{"compound": "monoclinic gallium oxide", "system": "Ga_i defect, charge +1, atom: O with 4 Ga at 1.93 to 2.12 Å, 2.0 Å from the defect", "method": "HSE06 ΔSCF on r2SCAN geometries", "remark": "such values missed their lab check", "O 1s core-level shift relative to the same site in the perfect crystal [eV]": 0.88, "ΔEB(O 1s) relative to the perfect-crystal O site average [eV]": 0.65}
{"compound": "product complex of the gas-phase ligand exchange Ir(acac)(CO)2 + SiH3N(CH3)2 → Ir(N(CH3)2)(CO)2 + SiH3OC(CH3)(CHC(CH3)(O))", "system": "singlet; acac: acetylacetonate", "method": "PW6B95-D3(BJ)//ωB97X-D3(BJ)", "remark": "not checked against measurements", "enthalpy at 298 K with respect to the infinitely separated reactants [kJ mol⁻¹]": 69.9}